Calculated properties

monoclinic ZrO2 in P21/c, C on O's site, on the O site with 3 Zr neighbours at a mean 2.09 Å, net spin 1 μB at charge +5 and 0 μB at charge +4, in a metastable form at charge +4; r2SCAN meta-GGA (remark: it has rearranged away from the named sites; one charge is never the lowest (negative U); such values missed their lab check); FWHM at 0 K of the luminescence from electron capture by a centre of charge +5 0.53 eV
amorphous HfO$_2$ bearing 6.7 OH groups per square nanometer, C atom (in C5HF6O2; bonded to 3 F and C; one of 2 alike) of reacted hexafluoroacetylacetone (enol) (split into C5HF6O2 (on Hf) and H (on O)), θ = 0.84 nm⁻²; r2SCAN ΔSCF on r2SCAN+rVV10 geometries (remark: not checked against measurements; one small patch, and a learned potential made the glass; other products may be lower); core-level shift of C 1s with respect to the C bonded to 3 F and C in gaseous hexafluoroacetylacetone, averaged over 2 such atoms -2.05 eV; initial-state part of the C 1s shift (relative to C bonded to 3 F and C in gaseous Hhfac, a mean over 2 such atoms) -0.94 eV; final-state (screening) part of the C 1s shift (relative to C bonded to 3 F and C in gaseous Hhfac, a mean over 2 such atoms) -1.11 eV
amorphous ternary oxide containing indium and gallium in a mole ratio of 3 to 1, O atom (bonded to 3 In and 1 Ga; 2.65 Å from the defect) at interstitial H (charge -1; as a hydroxyl; nearest metals In at 2.4 Å, In at 2.6 Å, In at 2.8 Å, In at 2.8 Å and In at 3.5 Å); HSE06 on r2SCAN geometries (remark: such values missed their lab check; a learned potential made the glass; it may ionize in a larger cell; metals trap two of the electrons, and in HSE06 such forms are almost never as stable as charge +1; includes a lasting rearrangement of the glass); ¹⁷O quadrupolar coupling constant C_Q 2.62 MHz
gaseous Y(NMe2)2(OH), name: bis(dimethylamido)(hydroxo)yttrium; ωB97M-V without VV10//ωB97X-D3(BJ) (remark: not checked against measurements); static isotropic electronic polarizability α$_{iso}$ 17.4 Å^3
α-cristobalite SiO$_2$(101) surface with 4.9 single silanol groups per nm², band of the Si-O stretch of OH bonded to Si (mixed with the bend of OH bonded to Si; motion of the slab's own bonds; the higher in wavenumber of 2 such; one mode per cell) at the reacting site after the step O-SiMe3* + MoO2Cl2 → O-MoO2Cl* + SiMe3Cl (earlier: SiMe3(NMe2) binds at O-H and loses NMe2 as HNMe2), 1.6 nm² per periodic cell; DFT (PBEsol) (remark: not checked against measurements; the product may have lower forms; rough, from few k-points); total in-plane IR intensity per cell (both components added) 110 km/mol
clean hexagonal La$_2$O$_3$(0001) slab, ordered monolayer of the phosphonic acid C18H39O3P (R-PO(OH)2 → RPO3H* + H*, R = octadecyl, H* on a surface anion); rev-vdW-DF2 (remark: this kind of calculation missed its lab check; at one density or more, protons moved, so the layer isn't quite the equation's product; at one density or more, includes a rearrangement of the surface); energetically most favorable coverage on a per-molecule basis (out of 2.99, 3.74 and 4.99) 2.99 molecules/nm²
β-Ga$_2$O$_3$, In on the Ga site adjacent to Be on the Ga site (In$_{Ga}$–Be$_{Ga}$), charge +1, spin 1, on the Ga site with 4 O at a mean 1.84 Å and the Ga site with 6 O at a mean 2.00 Å, about C1 symmetry, nucleus: Ga with 4 O at 1.82 to 1.93 Å, 3.2 Å from the atom with the most spin; HSE06 hybrid DFT (remark: the sign means little, as η is near 1); ⁶⁹Ga quadrupolar coupling constant C$_Q$ 30.1 MHz; η 0.92
reaction NiCp(NO)* → Ni(NO)* + (Cp)* on Ni(111); optB88-vdW//rev-vdW-DF2 (remark: this method puts whole depositions too far uphill; a ligand is bound by another atom than usual); energy change of the surface reaction, each species adsorbed on its own -0.01 eV
sapphire (Al$_2$O$_3$), Y on the Al site adjacent to Hf on the Al site (Y$_{Al}$–Hf$_{Al}$), charge 0, spin 1/2, about C3 symmetry, nucleus: O with 3 Al at 1.84 to 1.98 Å and 1 Hf at 2.04 Å, 2.04 Å from the atom with the most spin, mean of 3 alike; HSE06 hybrid DFT; oxygen-17 hyperfine interaction tensor eigenvalue closest to zero 3.25 MHz; intermediate-magnitude principal value of the ¹⁷O hyperfine tensor 3.49 MHz; principal component of A(¹⁷O) with the largest absolute value -4.26 MHz; core-polarisation term of the isotropic ¹⁷O HFCC 1.17 MHz
gas-phase dissociative electron attachment e⁻ + LaCl2(OEt) → LaCl2 + OEt⁻; ωB97M-V//ωB97X-D3(BJ) (remark: not checked against measurements); minimum energy thermochemically required for the reaction at 0 K 3.47 eV
c-In$_2$O$_3$, N on the O site adjacent to Ga on the In site (N$_{O}$–Ga$_{In}$), charge +3, spin 1, on the In site with 6 O at a mean 2.19 Å, about C1 symmetry, nucleus: In with 5 O at 2.08 to 2.17 Å, 2.9 Å from the atom with the most spin; DD-PBE0 on HSE06 geometries (remark: the ground state is unsure); indium-115 quadrupole coupling constant eQV_zz/h 316 MHz; spin density integrated over the atom's Voronoi cell 0.009 electrons
exit-channel complex of the gas-phase HfF$_4$ + SiHCl$_3$ → Hf(SiCl$_3$)F$_3$ + HF silylation, singlet state; ωB97X-D3(BJ); entropy change from the isolated reactants at 298 K and 1 bar -139.6 J/(mol K); Hirshfeld partial charge summed over the first reactant's atoms -0.06 e
ZrSi$_2$ in Cmcm, no. 63, freestanding 0.99 nm thick membrane with (010) surface orientation, made, 6-atomic-layer slab, both surfaces Si-terminated, unrelaxed spacing of 2.14 Å to the subsurface Zr layer, T = 300 K, transport along [100]; PBEsol on rescaled r2SCAN geometries (remark: not checked against measurements); G$_{ball}$/W 11.5 G₀/nm; Sharvin conductance per unit cross section G$_{Sh}$/A 0.906 ×10¹⁵ S/m²; specific ballistic conductance (G/A) divided by its bulk value 2.66; σ/σ$_{bulk}$ (same constant τ) 1.62
the gas-phase protolysis BBr2NH2 + NH3 → BBr(NH2)2 + HBr; transition-state theory with Eckart tunneling on PBE0-D3(BJ)//ωB97X-D3(BJ) (remark: the same calculation in ωB97M-V missed its lab check on rates); common logarithm of the high-pressure limiting rate coefficient in cm³ molecule⁻¹ s⁻¹ at 100 °C -14.3; common logarithm of the high-pressure limiting rate coefficient in cm³ molecule⁻¹ s⁻¹ at 200 °C -14.0; common logarithm of the high-pressure limiting rate coefficient in cm³ molecule⁻¹ s⁻¹ at 300 °C -13.9; common logarithm of the high-pressure limiting rate coefficient in cm³ molecule⁻¹ s⁻¹ at 400 °C -13.7
gaseous Ge(vinyl)3, name: trivinylgermanium; binary-encounter-Bethe (BEB) theory on G0W0 levels//ωB97X-D3(BJ) (remark: not checked against measurements); Maxwell-averaged electron ionisation rate coefficient ⟨σv⟩ at T$_e$ = 2 eV 1e-15 m³/s; Maxwell-averaged electron ionisation rate coefficient ⟨σv⟩ at T$_e$ = 3 eV 6.2e-15 m³/s; Maxwell-averaged electron ionisation rate coefficient ⟨σv⟩ at T$_e$ = 5 eV 3.4e-14 m³/s; Maxwell-averaged electron ionisation rate coefficient ⟨σv⟩ at T$_e$ = 10 eV 1.5e-13 m³/s
single oxygen vacancy near the interface between (100)-oriented orthorhombic HfO$_2$ and the amorphous SiO$_2$ beneath it, 2-coordinated site (all Si) in amorphous SiO$_2$, 5.7 Å away from interface 1; TASK (remark: one site in one model; includes a wider rearrangement of the stack; the same calculation in HSE06 missed its lab check); defect charge transition energy (+2/0) above the valence band edge of orthorhombic HfO$_2$ 2.17 eV